An O atom (bonded to 1 In and 2 Zn; 1.65 Å from the defect) at interstitial H (charge +1; as a hydroxyl; nearest metals Zn at 2.2 Å, In at 2.5 Å, In at 2.5 Å, Zn at 2.7 Å and In at 2.8 Å) in amorphous indium-zinc oxide (5:1 In:Zn) was studied in LAK on r2SCAN geometries (remark: such values missed their lab check; a learned potential made the glass), where its ¹⁷O quadrupolar coupling constant C_Q equals -3.44 MHz. Within LAK on r2SCAN geometries, an O atom (bonded to 2 In and 2 Zn; 3.39 Å from the defect) at an O vacancy (charge 0; the missing O was bonded to 3 In; nearest metals In at 1.8 Å, In at 1.9 Å, In at 2.7 Å, Zn at 3.0 Å and Zn at 3.3 Å) in amorphous indium-zinc oxide (1:1 In:Zn) (remark: such values missed their lab check; a learned potential made the glass) is found to have a ¹⁷O quadrupolar coupling constant C_Q of -2.63 MHz. Within r2SCAN with semicore states, an O atom (bonded to 1 In, 2 Ga and 1 Zn at 1.85 to 2.49 Å) in amorphous In-Ga-Zn oxide (In:Ga:Zn = 1:2:1) (defect-free, quenched sample 3) (remark: such values missed their lab check; a learned potential made the glass) is found to have a ¹⁷O quadrupolar coupling constant C_Q of 2.22 MHz. An O atom (bonded to 1 Ga and 2 Zn; 2.27 Å from the defect) at an O vacancy holding one H (charge +1; as H on metal; the missing O was bonded to 3 Ga and 1 Zn; nearest metals Ga at 2.1 Å, Zn at 2.2 Å, Ga at 2.4 Å, Ga at 2.5 Å and Ga at 3.1 Å) in low-density amorphous structure of InGaZnO4 at 5.53 grams per cubic centimetre was studied in LAK on r2SCAN geometries (remark: such values missed their lab check; a learned potential made the glass; the structure isn't a minimum in HSE06), where its ¹⁷O quadrupolar coupling constant C_Q equals 4.40 MHz. Within HSE06 on r2SCAN geometries, an O atom (bonded to 2 In and 1 Zn; 3.22 Å from the defect) at an O vacancy holding one H (charge -1; as H on metal; the missing O was bonded to 3 In and 1 Zn; nearest metals In at 1.8 Å, In at 2.0 Å, Zn at 2.1 Å, In at 3.2 Å and In at 3.4 Å) in amorphous indium-zinc oxide (2:1 In:Zn) (remark: such values missed their lab check; a learned potential made the glass; it may ionize in a larger cell; metals trap two of the electrons, and in HSE06 such forms are almost never as stable as charge +1; includes a lasting rearrangement of the glass) is found to have a ¹⁷O quadrupolar coupling constant C_Q of 4.94 MHz. Within r2SCAN, an O atom (bonded to 3 In and 1 Zn; 3.51 Å from the defect) at an O vacancy holding one H (charge -1; as H on metal; the missing O was bonded to 4 In; nearest metals In at 1.7 Å, In at 1.9 Å, In at 2.2 Å, In at 3.1 Å and In at 3.7 Å) in a-InGaZnO (In:Ga:Zn = 10:1:1) (remark: such values missed their lab check; a learned potential made the glass; it may ionize in a larger cell; metals trap two of the electrons, and in HSE06 such forms are almost never as stable as charge +1) is found to have a ¹⁷O quadrupolar coupling constant C_Q of 3.35 MHz and a quadrupole asymmetry parameter η of 0.69. Within HSE06 on r2SCAN geometries, an O atom (bonded to 1 In, 1 Ga and 1 Zn at 1.81 to 2.17 Å) (the higher in coupling of 2 such) in a-InGaZnO (In:Ga:Zn = 3:1:2) (defect-free, melt-quenched sample 7) (remark: such values missed their lab check; a learned potential made the glass) is found to have a ¹⁷O quadrupolar coupling constant C_Q of 5.44 MHz. Within r2SCAN with semicore states, an O atom (bonded to 3 Ga at 1.85 to 1.92 Å) in amorphous Ga2O3 (defect-free, quenched sample 1) (remark: such values missed their lab check; a learned potential made the glass) is found to have a ¹⁷O quadrupolar coupling constant C_Q of 5.02 MHz. Within r2SCAN, an O atom (bonded to 2 In and 2 Zn; 2.47 Å from the defect) at interstitial H (charge -1; as a hydroxyl; nearest metals Zn at 2.4 Å, In at 2.5 Å, Zn at 2.6 Å, In at 2.6 Å and Zn at 2.8 Å) in amorphous indium-zinc oxide (1:3 In:Zn) (remark: such values missed their lab check; a learned potential made the glass; metals trap two of the electrons, and in HSE06 such forms are almost never as stable as charge +1; includes a lasting rearrangement of the glass) is found to have a ¹⁷O quadrupolar coupling constant C_Q of -2.34 MHz and a quadrupole asymmetry parameter η of 0.27. An O atom (bonded to 1 Ga and 3 Zn; 3.93 Å from the defect) at interstitial H (charge -1; as H on metal; nearest metals Ga at 1.6 Å, Zn at 2.1 Å, In at 2.7 Å, Zn at 3.2 Å and Ga at 3.3 Å) in a-InGaZnO (In:Ga:Zn = 1:3:6) was studied in HSE06 on r2SCAN geometries (remark: such values missed their lab check; a learned potential made the glass; usually not the lowest form at this charge; includes a lasting rearrangement of the glass), where its ¹⁷O quadrupolar coupling constant C_Q equals -3.02 MHz. An O atom (bonded to 1 In, 1 Ga and 1 Zn at 1.82 to 2.05 Å) in a-InGaZnO (In:Ga:Zn = 2:2:1) (defect-free, melt-quenched sample 7) was studied in r2SCAN (remark: such values missed their lab check; a learned potential made the glass), where its ¹⁷O quadrupolar coupling constant C_Q equals 4.72 MHz and its quadrupole asymmetry parameter η equals 0.47. Within LAK on r2SCAN geometries, an O atom (bonded to 4 In at 2.08 to 2.40 Å) in a-In2O3 (defect-free, melt-quenched sample 4) (remark: such values missed their lab check; a learned potential made the glass) is found to have a ¹⁷O quadrupolar coupling constant C_Q of -1.16 MHz. An O atom (bonded to 1 In and 3 Zn; 2.86 Å from the defect) at interstitial H (charge +1; as a hydroxyl; nearest metals Zn at 2.4 Å, Zn at 2.6 Å, Zn at 2.6 Å, Zn at 2.6 Å and Zn at 2.7 Å) in amorphous indium-zinc oxide (1:2 In:Zn) was studied in r2SCAN (remark: such values missed their lab check; a learned potential made the glass; the structure isn't a minimum in HSE06), where its ¹⁷O quadrupolar coupling constant C_Q equals -2.07 MHz and its quadrupole asymmetry parameter η equals 0.74. An O atom (bonded to 1 In and 2 Ga at 1.87 to 2.05 Å) in a-InGaZnO (In:Ga:Zn = 4:1:1) (defect-free, melt-quenched sample 3) was studied in r2SCAN with semicore states (remark: such values missed their lab check; a learned potential made the glass), where its ¹⁷O quadrupolar coupling constant C_Q equals 4.69 MHz. An O atom (bonded to 1 In and 2 Ga; 2.92 Å from the defect) at interstitial H (charge -1; as H on metal; nearest metals Zn at 1.6 Å, In at 2.1 Å, Ga at 2.7 Å, Zn at 2.8 Å and In at 3.2 Å) in amorphous In-Ga-Zn oxide (In:Ga:Zn = 2:1:1) was studied in LAK on r2SCAN geometries (remark: such values missed their lab check; a learned potential made the glass; usually not the lowest form at this charge), where its ¹⁷O quadrupolar coupling constant C_Q equals 5.36 MHz. An O atom (bonded to 1 In and 2 Ga; 2.96 Å from the defect) at an O vacancy holding two H (charge +2; as one H on metal and a hydroxyl; the missing O was bonded to 1 In and 2 Ga; nearest metals Ga at 1.6 Å, In at 2.1 Å, Ga at 2.7 Å, Ga at 3.0 Å and In at 3.2 Å) in amorphous indium-gallium oxide (1:1 In:Ga) was studied in r2SCAN (remark: such values missed their lab check; a learned potential made the glass), where its ¹⁷O quadrupolar coupling constant C_Q equals 3.32 MHz and its quadrupole asymmetry parameter η equals 0.47. An O atom (bonded to 1 In and 3 Zn; 3.73 Å from the defect) at an O vacancy (charge 0; the missing O was bonded to 4 Zn; nearest metals Zn at 1.4 Å, Zn at 1.7 Å, Zn at 2.1 Å, Zn at 2.5 Å and Zn at 3.6 Å) in amorphous indium-zinc oxide (1:5 In:Zn) was studied in r2SCAN (remark: such values missed their lab check; a learned potential made the glass), where its ¹⁷O quadrupolar coupling constant C_Q equals 5.88 MHz and its quadrupole asymmetry parameter η equals 0.47. Within HSE06 on r2SCAN geometries, an O atom (bonded to 2 Ga and 1 Zn; 2.94 Å from the defect) at an O vacancy holding one H (charge +1; as H on metal; the missing O was bonded to 2 Ga and 1 Zn; nearest metals Ga at 1.8 Å, Zn at 2.0 Å, Ga at 2.5 Å, Zn at 3.1 Å and Ga at 3.3 Å) in amorphous gallium-zinc oxide (2:1 Ga:Zn) (remark: such values missed their lab check; a learned potential made the glass) is found to have a ¹⁷O quadrupolar coupling constant C_Q of 6.19 MHz. Within LAK on r2SCAN geometries, an O atom (bonded to 2 In, 1 Ga and 1 Zn; 2.77 Å from the defect) at an O vacancy holding two H (charge +2; as one H on metal and a hydroxyl; the missing O was bonded to 3 In; nearest metals In at 2.0 Å, In at 2.2 Å, In at 2.2 Å, Ga at 3.0 Å and Zn at 3.1 Å) in a-InGaZnO (In:Ga:Zn = 4:2:3) (remark: such values missed their lab check; a learned potential made the glass) is found to have a ¹⁷O quadrupolar coupling constant C_Q of -2.47 MHz. Within LAK on r2SCAN geometries, an O atom (bonded to 1 Ga and 3 Zn; 3.41 Å from the defect) at an O vacancy (charge +2; the missing O was bonded to 2 Ga and 1 Zn; nearest metals Ga at 1.9 Å, Ga at 2.0 Å, Zn at 2.2 Å, Zn at 3.1 Å and Ga at 3.2 Å) in amorphous gallium-zinc oxide (1:1 Ga:Zn) (remark: such values missed their lab check; a learned potential made the glass) is found to have a ¹⁷O quadrupolar coupling constant C_Q of 2.40 MHz. Within r2SCAN, an O atom (bonded to 3 In and 1 Zn; to 4 In and 1 Zn without the defect; 3.42 Å from the defect) at an O vacancy (charge +2; the missing O was bonded to 4 In; nearest metals In at 1.8 Å, In at 2.2 Å, In at 2.2 Å, In at 2.8 Å and In at 3.6 Å) in amorphous In-Ga-Zn oxide (In:Ga:Zn = 5:1:6) (remark: such values missed their lab check; a learned potential made the glass; includes a lasting rearrangement of the glass) is found to have a ¹⁷O quadrupolar coupling constant C_Q of 1.72 MHz and a quadrupole asymmetry parameter η of 0.89. Within HSE06 on r2SCAN geometries, an O atom (bonded to 1 In, 2 Ga and 1 Zn at 1.89 to 2.56 Å) in amorphous In-Ga-Zn oxide (In:Ga:Zn = 3:2:1) (defect-free, quenched sample 1) (remark: such values missed their lab check; a learned potential made the glass) is found to have a ¹⁷O quadrupolar coupling constant C_Q of 4.63 MHz. An O atom (bonded to 1 In, 1 Ga and 1 Zn; 3.93 Å from the defect) at interstitial H (charge +1; as a hydroxyl; nearest metals Ga at 2.4 Å, Zn at 2.5 Å, Zn at 2.8 Å, Zn at 2.9 Å and Zn at 2.9 Å) in a-InGaZnO (In:Ga:Zn = 1:3:2) was studied in HSE06 on r2SCAN geometries (remark: such values missed their lab check; a learned potential made the glass), where its ¹⁷O quadrupolar coupling constant C_Q equals 5.14 MHz. Within LAK on r2SCAN geometries, an O atom (bonded to 3 Ga; 2.70 Å from the defect) at interstitial H (charge -1; as H on metal; nearest metals Ga at 1.5 Å, Ga at 2.5 Å, In at 2.5 Å, Ga at 3.0 Å and Ga at 3.2 Å) in amorphous indium-gallium oxide (1:5 In:Ga) (remark: such values missed their lab check; a learned potential made the glass; usually not the lowest form at this charge; includes a lasting rearrangement of the glass) is found to have a ¹⁷O quadrupolar coupling constant C_Q of 3.91 MHz. An O atom (bonded to 1 In and 3 Zn at 1.84 to 2.21 Å) in a-InGaZnO (In:Ga:Zn = 1:1:2) (defect-free, melt-quenched sample 1) was studied in LAK on r2SCAN geometries (remark: such values missed their lab check; a learned potential made the glass), where its ¹⁷O quadrupolar coupling constant C_Q equals 2.51 MHz. An O atom (bonded to 1 In, 1 Ga and 2 Zn; 3.64 Å from the defect) at interstitial H (charge -1; as H on metal; nearest metals Ga at 1.7 Å, Ga at 1.8 Å, In at 2.7 Å, Zn at 3.0 Å and Ga at 3.3 Å) in amorphous In-Ga-Zn oxide (In:Ga:Zn = 2:1:2) was studied in r2SCAN (remark: such values missed their lab check; a learned potential made the glass; usually not the lowest form at this charge), where its ¹⁷O quadrupolar coupling constant C_Q equals 2.42 MHz and its quadrupole asymmetry parameter η equals 0.82.